First-principles data

[r2SCAN meta-GGA] tetragonal Ga1 O1 (P4_12_12, tetragonal): high-frequency relative permittivity = 3.76, lattice contribution to the static dielectric constant = 3.12, refractive index n = 1.94, birefringence = 0.121, reflectivity below the band gap = 0.102, optical polarizability = 3.67 Å³ per formula unit
[r²SCAN+U and HSE06] triclinic Mg1 O5 Si1 V1 (P1, triclinic): high-frequency relative permittivity = 3.76, lattice contribution to the static dielectric constant = 9.94, refractive index n = 1.94, birefringence = 0.142, reflectivity below the band gap = 0.102, optical polarizability = 9.42 Å³ per formula unit
[HSE06 hybrid DFT] trigonal C2 Na2 Pt1 (P-3m1, trigonal): high-frequency relative permittivity = 7.16, refractive index n = 2.68, birefringence = 1.655, reflectivity below the band gap = 0.208, optical polarizability = 14.5 Å³ per formula unit
[r²SCAN and r²SCAN+rVV10] vacancy-ordered double perovskite Rb2PdCl6: high-frequency relative permittivity = 3.68, lattice contribution to the static dielectric constant = 2.09, refractive index n = 1.92, birefringence = 0.000, reflectivity below the band gap = 0.099, optical polarizability = 26.4 Å³ per formula unit